| Formula | System | Theory | Remark | Result |
|---|---|---|---|---|
| F at the Σ7(321)[-111] symmetric tilt GB in fcc Ir | substitutional at Ir site, 3.62 solute atoms/nm² | LAK + Landauer transport | the same calculation in r2SCAN missed its lab check on pure metals' clean boundaries; the solute changed the boundary's structure; may not be converged | solute-induced increase in specific grain boundary resistance 0.114 fΩ m²; RA 0.931 fΩ m²; electron reflection coefficient R (mean) 64.7 %; areal Landauer conductance 0.6957 ×10¹⁵ S/m² |
| Mg-doped (21-31) twin boundary in hcp Ru | substitutional at Ru site, 3.21 solute atoms/nm² | PBEsol + Landauer transport | the same calculation in r2SCAN missed its lab check on pure metals' clean boundaries; the solute changed the boundary's structure; may not be converged | solute-induced increase in specific grain boundary resistance 0.193 fΩ m²; RA 0.960 fΩ m²; electron reflection coefficient R (mean) 59.2 %; areal Landauer conductance 0.6159 ×10¹⁵ S/m² |
| C interstitial at the asymmetric Σ27 (1 -4 1)/(-11 -4 5) grain boundary in bcc W (θ = 35.4°) | ML-potential energy ranking 55 of 77 (1 = lowest energy), solute loading 0.78 atoms per nm² | r2SCAN + Landauer transport | this method missed its lab check on pure metals' clean boundaries; may depend on the cell's size | solute-induced increase in specific grain boundary resistance 0.057 fΩ m²; RA 1.51 fΩ m²; average reflection probability R for electrons incident from the (1 -4 1) grain 56.9 %; average reflection probability R for electrons incident from the (-11 -4 5) grain 55.9 %; areal Landauer conductance 0.3735 ×10¹⁵ S/m² |
| Cu at the Σ3(112)[1-10] symmetric tilt GB in fcc Rh | substitutional at Rh site, 1.41 solute atoms/nm² | LAK + Landauer transport | the same calculation in r2SCAN missed its lab check on pure metals' clean boundaries; may not be converged | solute-induced increase in specific grain boundary resistance 0.033 fΩ m²; RA 0.381 fΩ m²; electron reflection coefficient R (mean) 47.0 %; areal Landauer conductance 1.236 ×10¹⁵ S/m² |
| Ni at the Σ7(321)[-111] symmetric tilt GB in fcc Cu | substitutional at Cu site, 1.05 solute atoms/nm² | LAK + Landauer transport | the same calculation in r2SCAN missed its lab check on pure metals' clean boundaries; the solute hardly binds there; the solute's site lies off the boundary plane; may not be converged | solute-induced increase in specific grain boundary resistance 0.012 fΩ m²; RA 0.174 fΩ m²; electron reflection coefficient R (mean) 16.6 %; areal Landauer conductance 0.9525 ×10¹⁵ S/m² |